HgCd₂Mg₃S₆ in Cm, Cd-site Cu (CuCd) (site 2 of 2), 1/6 substitution by DFT-HSE06 (remark: doubtful: it includes the strain energy of another functional's geometry) => energy of substitution 1.78 eV
VMn2Se3 in Pm by rVV10 => maximum local spin moment 3.255 Bohr magnetons
Ni₃RhSr₂Sb₄ in P4̄m2, neutral Ni monovacancy (VNi) (5-fold site), 30-atom cell, μi = μi(pure element) by BEEF-vdW (remark: doubtful: it includes the strain energy of another functional's geometry) => E_f 0.50 eV
Ga₂In₃P₅ in Imm2 by DFT-HSE06 => atomic volume 23.5 Å^3/atom